Task: estimate the r²SCAN+rVV10 result for PbSnS2 in Pmc21.
Answer: bulk modulus 37 GPa